Calculated properties

1. rhombohedral Ga2MgGeO6 [R3]: DFT-HSE06 theoretical band gap 4.73 eV
2. orthorhombic RbF·H2O [Pnma]: DFT-r2SCAN theoretical band gap 6.31 eV
3. Rb2UTiO6 [R3m]: DFT-HSE06 theoretical band gap 3.46 eV
4. monoclinic Li2SeO4·H2O [P21]: DFT-HSE06 theoretical band gap 6.44 eV
5. LiSrP [P63/mmc]: DFT-HSE06 theoretical band gap 2.05 eV
6. LiNbO2 [P63/mmc]: DFT-HSE06 theoretical band gap 2.41 eV
7. cubic InRhK2H6 [Fm-3m]: DD-r²SCANH with spin-orbit coupling theoretical band gap 1.04 eV
8. Ba2HgWO6 [I-42m]: DFT-HSE06 theoretical band gap 3.89 eV
9. orthorhombic BiI3 [Pnma]: DFT-HSE06 theoretical band gap 2.55 eV; vs measured: BiI3 (R-3): band gap = 1.67 eV
10. monoclinic Hg2Mn4Sr3P6 [C2/m]: DFT-HSE06 theoretical band gap 0.96 eV
11. hexagonal Al2CaP2 [P63/mmc]: DD-r²SCANH theoretical band gap 1.01 eV
12. Aurivillius-phase Ta2Bi2SrO9 [Cmc21]: DFT-HSE06 theoretical band gap 3.78 eV; vs measured: band gap = 3.94 eV (photoconductivity)
13. ferroelectric NbLiO3: DD-r²SCANH with spin-orbit coupling theoretical band gap 5.67 eV; vs measured: band gap = 4.0 eV (trigonal)
14. orthorhombic PdSiSe [Pca21]: DFT-HSE06 theoretical band gap 0.40 eV
15. trigonal Pt2TlS3 [P-3m1]: DFT-HSE06 theoretical band gap 1.76 eV
16. orthorhombic HF [Cmc21]: GW (G0W0@r²SCAN) theoretical band gap 13.96 eV
17. rhombohedral NbTiLuO6 [R3]: DFT-r2SCAN theoretical band gap 4.08 eV
18. orthorhombic TiNa2Se2S [Pmmn]: DFT-HSE06 theoretical band gap 2.17 eV
19. α-BeSO4: DFT-HSE06 theoretical band gap 9.23 eV
20. tetragonal PbBa2 [P42/mnm]: rev-vdW-DF2 theoretical band gap 0.00 eV
21. GaCsSe2-mC16: DD-r²SCANH with spin-orbit coupling theoretical band gap 4.40 eV
22. Na2SnSe3 [Cc]: DD-r²SCANH with spin-orbit coupling theoretical band gap 2.79 eV
23. tetragonal Na4K2S3 [I4/mmm]: DFT-HSE06 theoretical band gap 3.45 eV
24. CaFe2O4-type La2BaO4: DD-r²SCANH with spin-orbit coupling theoretical band gap 5.43 eV